DFT results

Crystal, Space group, System, Method, Remark, Result
BeCN2, I-42d, -, GLLB-SC, doubtful: the differences between the cells may be largely numerical noise or rounding, directionally averaged hole effective mass (harmonic mean) 1.928 m_e
TaCoIrAl₅, No. 25, -, DFT (PBEsol), -, bulk modulus B 161 GPa
PrRhNiSnSb, No. 129, -, DFT (PBEsol), -, calculated energy band gap 0.00 eV
Mn₆BGe₂, No. 189, +1.5% uniaxial strain parallel to [112̄0], SevenNet-l3i5 (machine-learned potential), -, strain energy per atom 0.741 meV atom⁻¹; uniaxial normal stress (compression negative) 1.341 GPa